Computed values

At the DFT-LDA level, In3GaSe2S2 (space group Cm, no. 8) shows a computed width of the largest electronic gap close to E_F of 1.119 eV and a computed energy gap between occupied and unoccupied states of 1.119 eV. At the DFT (PBEsol) level, the Ag2HgSiSe3Te (010) surface (space group Cm, no. 8) (8.3 Å film) shows a computed minimum direct energy gap of 1.321 eV.